Computed values

## a free-standing (110) film of 8 cation layers cut from monoclinic (P21/c) HfO2, with 1 H2O taken up on each face per 38 Å² cell
LDA on r2SCAN+rVV10 geometries results
remark: not checked against measurements; sensitive to the arrangement of H
absolute vacuum-level difference between the two surfaces: 0.00 eV

## a free-standing (010) film of 6 cation layers cut from monoclinic (P21/c) ZrO2, with 1 HCl taken up on each face per 27 Å² cell
PBEsol on r2SCAN+rVV10 geometries results
remark: not checked against measurements; sensitive to the arrangement of H
absolute vacuum-level difference between the two surfaces: 0.00 eV

## m-Hf0.5Zr0.5O2 (010) slab in vacuum (P21/c, 6 cation layers), layered Hf/Zr ordering, 4 adsorbed H2O per face, 27 Å² surface cell
HSE06 on r2SCAN+rVV10 geometries results
remark: not checked against measurements; some molecules are loosely bound and turn easily; sensitive to the arrangement of H
absolute vacuum-level difference between the two surfaces: 1.21 eV
ionisation energy change ΔIE from the bare film (bulk band-edge reference, two-face average): -1.93 eV